DFT results

| Compound | Symmetry | Functional | Result |
|---|---|---|---|
| SnLa2S5 | Pbam, No. 55 | r2SCAN | density 5.07 g/cm³; energy above competing phases -12 meV/atom; cohesive energy 5.02 eV/atom |
| Ca5MnO6 | C2/m | r2SCAN+U | density 3.66 g/cm³; energy above competing phases 16 meV/atom |
| RhVO4 | P-421m | r2SCAN | density 5.99 g/cm³; energy above competing phases -26 meV/atom; cohesive energy 5.42 eV/atom |
| CsC2N3 | P1 | r2SCAN+rVV10 | density 3.02 g/cm³; energy above competing phases 32 meV/atom; cohesive energy 5.35 eV/atom |